DFT results

gaseous Al(allyl) (name: (allyl)aluminium) was studied in r2SCAN-D4//ωB97X-D3(BJ) (remark: not checked against measurements), where its vertical IP equals 7.89 eV and its adiabatic ionization energy (rearranged cation) equals 7.56 eV.
Within r2SCAN+rVV10 on r2SCAN geometries, one impact of a neutral 15 eV He atom on bare W(100) surface (incident along the normal, on a line that passes 1.16 Å from W at the top and 1.63 Å from W at the top, slab at 0 K, at the moment of the greatest force on the projectile) (remark: not checked against measurements; one trajectory, not a mean) is found to have a potential energy relative to the slab at rest and the projectile at infinity of 11.63 eV.
Within r2SCAN ΔSCF on r2SCAN+rVV10 geometries, a surface Al atom (bonded to 6 Ru and 4 Al, and to Ta of the adsorbate; level with the adsorbate-free surface's top heavy atom; one of 2 alike) beside reacted TaCl5 (split into Cl4Ta (on Al and Ru) and Cl (on Al and Ru)) on bare (110) face of RuAl (surface coverage 1.00 nm⁻²) (remark: its lab check passed, but had no case like this; its calibration, in a metal, may not carry over; other products may be lower) is found to have an Al 2p3/2 core-level binding energy relative to EF (calibrated against one experimental peak) of 71.91 eV.
Within CCSD(T)//ωB97X-D3(BJ), gaseous HfF(NH3) (name: amminefluorohafnium) (remark: not checked against measurements) is found to have a vertical IP of 5.98 eV, an adiabatic ionization energy of 5.98 eV and an E(neutral) − E(anion) with both at the neutral equilibrium geometry of 0.13 eV.
the surface reaction RuCl4(ads) + BH2(ads) → RuCl3(ads) + BH2Cl(ads) on Ru(0001) was studied in optB88-vdW//rev-vdW-DF2 (remark: this method puts whole depositions too far uphill), where its energy of reaction with all species adsorbed separately equals 0.39 eV.
Within r2SCAN+rVV10, a 3-layer stack of H-MoTe2 in AbA BcB CbC stacking (registry given bottom first, anions in caps) (remark: not checked against measurements) is found to have a VBM at Γ relative to the vacuum level above of -5.021 eV, a fraction of the VBM probability density in layer 1 from the bottom of 14 %, a fraction of the VBM probability density in layer 2 from the bottom of 60 %, a fraction of the VBM probability density in layer 3 from the bottom of 26 %, a CBM at 0.60 of Γ→K vs. vacuum (top surface) of -3.963 eV and a layer 1 contribution to the CBM (layers counted from the bottom) of 29 %.
the gas-phase reaction Sn(OSiMe3)4 → Sn(OSiMe3)3 + OSiMe3 was studied in PBE0-D3(BJ) (remark: not checked against measurements), where its bond dissociation enthalpy at 298 K equals 384.5 kJ/mol and its ΔS of reaction at T = 298 K and p = 1 bar equals 195 J/(mol K).
Within transition-state theory on r2SCAN+rVV10, an Mo monomer at a step with a close-packed edge row on Mo(110) (remark: this method missed its lab check on barriers; the slab's magnetism may be an artefact) is found to have a terrace hopping rate per path at 25 °C of 47 s⁻¹, a terrace hopping rate per path at 100 °C of 6400 s⁻¹, a terrace hopping rate per path at 250 °C of 1.7e+06 s⁻¹ and a terrace hopping rate per path at 400 °C of 3.9e+07 s⁻¹.
HF2⁻ attack in water that opens the SiF2O(SiH2O) ring (a cluster mimicking strained SiO2) at the Si–O bond of SiF2-O (microsolvated by 3 extra waters, 1 mol/L etchant, associative route) was studied in r2SCAN-D4/SMD//B3LYP-D4 (remark: this method missed its lab check; the change with temperature is unreliable), where its log10 of the Eyring rate constant per bond (s⁻¹) at 80 °C and 1 M etchant equals 7.3.
Within LDA, zinc blende GaN with Zn on 4.17% of the cation sites and Ti on 4.17% of the cation sites (stress-free, one quasi-random Ga44Zn2Ti2N48 cell) (remark: the same calculation in HSE06 missed its lab check) is found to have a calculated band gap Eg (counting any defect levels) of 1.53 eV.
Within ωB97M-V//ωB97X-D3(BJ), gaseous Sb(OH)⁺ (cation of: hydroxoantimony) is found to have a ground-state spin multiplicity (2S + 1) of 2.
Within r2SCAN+rVV10, the reaction Zn(CH3)2(g) + H* → ZnCH3* + CH4(g) (exchange with a surface group; the molecule's C atom bonds to the surface group's H atom, and the rest of the molecule stays on the surface) at a surface P atom on In0.5Ga0.5P(001)-(2×2), H-covered (one H atom per surface dimer, 1.28 nm² supercell) (remark: one random arrangement of the alloy) is found to have a ΔZPE‡ (transition state minus adsorbed state) of -0.08 eV, a zero-point correction to ETS, with the separated reactants as the zero of energy of -0.05 eV, a zero-point vibrational energy (ZPVE) correction to the adsorption energy of the reactant before it reacts of 0.03 eV and a zero-point vibrational energy (ZPVE) correction to the reaction energy between separated reactants and separated products of 0.06 eV.
Within r²SCAN, an O atom (bonded to 1 In and 3 Ga; 2.74 Å from the defect) at interstitial H (charge -1; as a hydroxyl; nearest metals Ga at 2.4 Å, Ga at 2.4 Å, Ga at 2.6 Å, In at 2.9 Å and In at 3.1 Å) in amorphous In-Ga oxide (In:Ga = 1:1) (remark: such values missed their lab check; a learned potential made the glass; it may ionize in a larger cell; metals trap two of the electrons, and in HSE06 such forms are almost never as stable as charge +1; includes a lasting rearrangement of the glass) is found to have a NQCC C_Q for ¹⁷O of -3.35 MHz and an asymmetry ηQ of the quadrupole coupling tensor of 0.57.
the gas-phase reaction Ag(NEt2) → Ag + NEt2 was studied in PBE0-D3(BJ) (remark: not checked against measurements), where its bond dissociation enthalpy at 298 K equals 113.9 kJ/mol and its ΔS of reaction at T = 298 K and p = 1 bar equals 130 J/(mol K).
Within transition-state theory with Eckart tunneling on ωB97M-V//ωB97X-D3(BJ), the silylation channel of the gas-phase WO2Cl2 + SiH4 reaction leading to WO2(SiH3)Cl + HCl (remark: not checked against measurements) is found to have a common logarithm of the limiting high-pressure reaction probability per collision at 100 °C of -28.0, a common logarithm of the limiting high-pressure reaction probability per collision at 200 °C of -22.8, a common logarithm of the limiting high-pressure reaction probability per collision at 300 °C of -19.4 and a common logarithm of the limiting high-pressure reaction probability per collision at 400 °C of -16.9.
Within ωB97M-V//PBE0-D3(BJ), the gas-phase reaction SiMe2Cl2 → SiMeCl2 + Me is found to have a bond dissociation enthalpy at 298 K of 398.7 kJ/mol, a ΔG_rxn at 298 K and 1 bar of 348 kJ/mol, a ΔG_rxn at 500 K and 1 bar of 313 kJ/mol and a ΔG_rxn at 700 K and 1 bar of 279 kJ/mol.